{"formula": "K2TiO3", "sg": "Pna21", "xc": "r2SCAN+rVV10", "lowest optical vibration at Γ [cm⁻¹]": 40, "highest vibration at Γ, with the longitudinal shift [cm⁻¹]": 861}
{"formula": "intermetallic HfNbMo4", "sg": "Cmmm, no. 65", "case": "NSP calculation", "xc": "r²SCAN", "calculated band gap [eV]": 0.00}